- Ge3P4 (#215): r2SCAN shear modulus of elasticity 48.4 GPa, tensile modulus 116 GPa, Poisson's ratio ν 0.20, volumetric mass density 3.98 g cm⁻³, incompressibility K 63.9 GPa, universal anisotropy index A^U 0.27
- HgMgTe2 (#122): r2SCAN+rVV10 shear modulus of elasticity 13.0 GPa, tensile modulus 35.2 GPa, Poisson's ratio ν 0.36, volumetric mass density 5.86 g cm⁻³, incompressibility K 40.5 GPa, universal anisotropy index A^U 1.1
- PtSiSb (#61): r2SCAN shear modulus of elasticity 85.8 GPa, tensile modulus 212 GPa, Poisson's ratio ν 0.24, volumetric mass density 9.79 g cm⁻³, incompressibility K 134 GPa, universal anisotropy index A^U 0.19
- Sn5TeSe5 (#12): r2SCAN+rVV10 shear modulus of elasticity 16.2 GPa, tensile modulus 42.9 GPa, Poisson's ratio ν 0.33, volumetric mass density 5.99 g cm⁻³, incompressibility K 40.6 GPa, universal anisotropy index A^U 3.5
- C4H6N7NaO2 (#14): r2SCAN+rVV10 shear modulus of elasticity 11.0 GPa, tensile modulus 28.3 GPa, Poisson's ratio ν 0.29, volumetric mass density 1.84 g cm⁻³, incompressibility K 21.1 GPa, universal anisotropy index A^U 2.6
- PdMgY2O6 (#14): r2SCAN shear modulus of elasticity 83.7 GPa, tensile modulus 217 GPa, Poisson's ratio ν 0.29, volumetric mass density 5.90 g cm⁻³, incompressibility K 175 GPa, universal anisotropy index A^U 0.17
- C12H8O2 (#14): r2SCAN+rVV10 shear modulus of elasticity 7.1 GPa, tensile modulus 18.4 GPa, Poisson's ratio ν 0.30, volumetric mass density 1.51 g cm⁻³, incompressibility K 14.2 GPa, universal anisotropy index A^U 1.5
- MgCaO2 (#59): r2SCAN shear modulus of elasticity 92.7 GPa, tensile modulus 226 GPa, Poisson's ratio ν 0.22, volumetric mass density 3.46 g cm⁻³, incompressibility K 135 GPa, universal anisotropy index A^U 0.06
- IrNiMo (#11): r2SCAN shear modulus of elasticity 120 GPa, tensile modulus 318 GPa, Poisson's ratio ν 0.32, volumetric mass density 14.3 g cm⁻³, incompressibility K 296 GPa, universal anisotropy index A^U 0.28
- Zn2Ba2ClF7 (#11): r2SCAN shear modulus of elasticity 28.6 GPa, tensile modulus 74.9 GPa, Poisson's ratio ν 0.31, volumetric mass density 5.02 g cm⁻³, incompressibility K 64.4 GPa, universal anisotropy index A^U 0.44
- CaLa3Ir8 (R3m): r2SCAN shear modulus of elasticity 59.1 GPa, tensile modulus 160 GPa, Poisson's ratio ν 0.36, volumetric mass density 14.7 g cm⁻³, incompressibility K 184 GPa, universal anisotropy index A^U 0.21
- TmAl2 (Fd-3m): r2SCAN shear modulus of elasticity 70.7 GPa, tensile modulus 168 GPa, Poisson's ratio ν 0.19, volumetric mass density 6.35 g cm⁻³, incompressibility K 89.9 GPa, universal anisotropy index A^U 0.05 [observed: density 6.286 g/cm³ (X-ray density)]